DFT results

formula & symmetry & system & method & remark & result \\
\hline
C54 TiSi2 & Fddd, orthorhombic & - & optB86b-vdW & - & N(E) within ~0.2 eV of EF 0.374 states/eV per atom \\
Sn4CuIr & P4/mmm, tetragonal & - & SCAN & - & N(E) within ~0.2 eV of EF 0.332 states/eV per atom \\
Nb3CoAl3Ge2 & P-62m & - & HSE12 & - & N(E) within ~0.2 eV of EF 0.204 states/eV per atom \\
Co2Ti2Dy & I4/mmm, tetragonal & uniaxial strain ∥ [100]: +1.5%, transverse dimensions constant & r2SCAN & doubtful & N(E) within ~0.2 eV of EF 1.080 states/eV per atom \\
InCa2 & I4/mmm, tetragonal & - & rSCAN & - & N(E) within ~0.2 eV of EF 0.619 states/eV per atom; Fermi velocity averaged over the Fermi surface 6.100 10⁵ m/s \\
AlCuNiMo & F-43m, cubic & in the TiNiCuAl lattice & r2SCAN & - & N(E) within ~0.2 eV of EF 0.646 states/eV per atom; Fermi velocity averaged over the Fermi surface 2.422 10⁵ m/s; spin polarisation near the Fermi level 50.81 %; largest atomic spin magnetic moment 1.111 Bohr magnetons \\
Zn2GaAl & C2/m & at 4 GPa & mBEEF & - & N(E) within ~0.2 eV of EF 0.288 states/eV per atom; Fermi velocity averaged over the Fermi surface 14.10 10⁵ m/s \\
Ta2CO & P4/mmm, tetragonal & - & rev-vdW-DF2 & - & N(E) within ~0.2 eV of EF 0.491 states/eV per atom; Fermi velocity averaged over the Fermi surface 6.213 10⁵ m/s \\
ScZrY2P2 & Immm, orthorhombic & (001)-plane biaxial strain: +0.8% & r2SCAN & - & N(E) within ~0.2 eV of EF 1.075 states/eV per atom; E_strain 1.442 meV/atom; average in-plane stress (tensile positive) 1.317 GPa \\
TaZr3CN3 & Amm2, orthorhombic & - & HSE12s+SOC & doubtful: the k-mesh, or the interpolation on it, may be too coarse & N(E) within ~0.2 eV of EF 0.239 states/eV per atom \\
Al2GaZnAg & I4mm, tetragonal & - & SCAN & - & N(E) within ~0.2 eV of EF 0.247 states/eV per atom \\
CoGe & Pnma, orthorhombic & - & PBEsol & - & N(E) within ~0.2 eV of EF 0.812 states/eV per atom \\
Ir2Nb3Ti3 & R32, rhombohedral & - & LDA & - & N(E) within ~0.2 eV of EF 0.766 states/eV per atom \\
InPt5P & P4/mmm, tetragonal & - & SCAN & - & N(E) within ~0.2 eV of EF 0.190 states/eV per atom \\
Sn2GeSi & P3m1 & - & r2SCAN & - & N(E) within ~0.2 eV of EF 0.204 states/eV per atom; Fermi velocity averaged over the Fermi surface 4.467 10⁵ m/s \\
CuNiAs & P4/nmm, tetragonal & - & GAM & - & N(E) within ~0.2 eV of EF 0.676 states/eV per atom \\
AgMgO2 & Cmmm, orthorhombic & - & HSE06 & - & N(E) within ~0.2 eV of EF 0.158 states/eV per atom \\
Cu2SnS3 & Imm2 & at 6 GPa & PBEsol & - & N(E) within ~0.2 eV of EF 0.042 states/eV per atom \\
Al3Au2PtTi2Hf & Amm2, orthorhombic & - & r2SCAN+SOC & - & N(E) within ~0.2 eV of EF 0.381 states/eV per atom \\
RhIrCa & Imma, orthorhombic & in the SrIrRh lattice & r2SCAN & - & N(E) within ~0.2 eV of EF 0.932 states/eV per atom; unscreened plasma energy averaged over polarisation directions 4.052 eV; direction-averaged ρλ 12.98 10⁻¹⁶ Ω m² \\
Ga3Ti2Hf & P-3m1, trigonal & - & LDA & - & N(E) within ~0.2 eV of EF 0.959 states/eV per atom \\
quaternary Heusler SnNiCoMn & - & - & HSE06 & - & N(E) within ~0.2 eV of EF 0.161 states/eV per atom; spin polarisation near the Fermi level 49.11 %; largest atomic spin magnetic moment 4.121 Bohr magnetons \\
VAg3Cu2 & P4/mmm & - & LDA & not the ground state; doubtful & N(E) within ~0.2 eV of EF 0.612 states/eV per atom \\
Pd3Ca2Si & R-3m, rhombohedral & (11-20)-plane biaxial strain: +1% & PBEsol & - & N(E) within ~0.2 eV of EF 0.339 states/eV per atom; E_strain 2.361 meV/atom; average in-plane stress (tensile positive) 2.062 GPa \\